Computed values

Crystal & Case & Functional & Remark & Result \\
\hline
amorphous La2Hf2O7 & interstitial H & hybrid DFT (HSE06) & this method failed its lab check; a learned potential made the glass; the carrier often lies away from the defect & standard deviation of the (+1/0) charge transition level above the VBM across sites 0.42 eV; standard deviation of the (0/-1) charge transition level above the VBM across sites 0.56 eV \\
amorphous 33.3SiO2–33.3SnO2–14.9In2O3–18.4ZnO (mol%) & - & r2SCAN+rVV10 & a learned potential made the glass; this method failed its lab check; its conductivities tend to be low & Allen–Feldman thermal conductivity κAF at room temperature 0.678 W m-1 K-1; coefficient of thermal diffusivity at room temperature 0.291 mm²/s \\
amorphous Si53Mg39B8 oxynitride with 15% N & - & r2SCAN+rVV10 & a learned potential made the glass & Born effective charge averaged over B atoms 2.15 e; Born effective charge averaged over Mg atoms 2.04 e; Born effective charge averaged over N atoms -2.03 e; Born effective charge averaged over O atoms -1.74 e; Born effective charge averaged over Si atoms 3.08 e \\
amorphous Zr65Ni35 & - & DFT (r2SCAN) & a learned potential made the glass & Kubo–Greenwood electrical resistivity at room temperature 164 μΩ-cm \\